Calculated properties

| crystal | space group | method | volume [Å3/atom] |
|---|---|---|---|
| YPt₂ZnGa₂ | No. 164 | r2SCAN | 17.6 |
| AgSnSe2 | R-3m | r2SCAN | 23.1 |